DFT (r2SCAN) predicts that Sc3Rh4Cu [R-3m] has an E_f of -0.84 eV/atom. r2SCAN+U predicts that La15YCu16O48 [Cm] has an E_f of -2.27 eV/atom. hybrid DFT (HSE06) predicts that ordered Mg0.25Hg0.25Zn0.5S [I-42m] has an E_f of -0.93 eV/atom. DFT (r2SCAN) predicts that LuMg4Ga2 [Cmmm] has an E_f of -0.23 eV/atom. DFT (r2SCAN) gives CaAgF5 [P-1] an E_f of -2.44 eV/atom. DFT (r2SCAN) predicts that InSnTe [R-3m] has an E_f of -0.31 eV/atom. r2SCAN+rVV10 gives CNS2F5 [P-1] an E_f of -1.07 eV/atom. DFT (r2SCAN) predicts that NaZnGe [P21/c] has an E_f of -0.14 eV/atom. DFT (r2SCAN) predicts that Mg3Mn4Si4 [Immm] has an E_f of -0.16 eV/atom. DFT (r2SCAN) gives Zr2V2FeCo [C2/m] an E_f of -0.12 eV/atom. r2SCAN+rVV10 predicts that SmSb3Se6 [P21/m] has an E_f of -0.77 eV/atom. DFT (r2SCAN) predicts that Co2P2O7 [C2/m] has an E_f of -1.98 eV/atom.